Compound & Case & Theory & Remark & Result \\
\hline
the gas-phase insertion MoO2Cl2 + GeH2 → MoO2(GeH2Cl)Cl & - & PW6B95-D3(BJ)//ωB97X-D3(BJ) & the same calculation in ωB97M-V missed its lab check on transition metals' reaction enthalpies & enthalpy change from reactants to products at 298 K -131.9 kJ mol⁻¹ \\
the gas-phase protolysis Sc(Me-amd)Cp2 + N2H4 → Sc(NH2NH)Cp2 + HMe-amd & HMe-amd: N,N'-dimethylacetamidine, Me-amd: N,N'-dimethylacetamidinate & ωB97M-V//ωB97X-D3(BJ) & this method missed its lab check on transition metals' reaction enthalpies & enthalpy change from reactants to products at 298 K 66.7 kJ mol⁻¹; ΔG of reaction at 100 °C and 1 bar 62.3 kJ mol⁻¹; ΔG of reaction at 200 °C and 1 bar 59.7 kJ mol⁻¹; ΔG of reaction at 300 °C and 1 bar 56.8 kJ mol⁻¹; ΔG of reaction at 400 °C and 1 bar 53.6 kJ mol⁻¹ \\
the gas-phase insertion IrH(CO)4 + SiF2 → Ir(SiHF2)(CO)4 & - & ωB97M-V//ωB97X-D3(BJ) & this method missed its lab check on transition metals' reaction enthalpies & enthalpy change from reactants to products at 298 K -167.7 kJ mol⁻¹; ΔG of reaction at 100 °C and 1 bar -105.4 kJ mol⁻¹; ΔG of reaction at 200 °C and 1 bar -87.9 kJ mol⁻¹; ΔG of reaction at 300 °C and 1 bar -70.4 kJ mol⁻¹; ΔG of reaction at 400 °C and 1 bar -53.0 kJ mol⁻¹ \\
the gas-phase oxidative addition RhH(CO)3 + H2S → RhH2(SH)(CO)3 & - & r2SCAN-D4//ωB97X-D3(BJ) & the same calculation in ωB97M-V missed its lab check on transition metals' reaction enthalpies; the path may end in a higher isomer of the product & enthalpy change from reactants to products at 298 K -20.6 kJ mol⁻¹ \\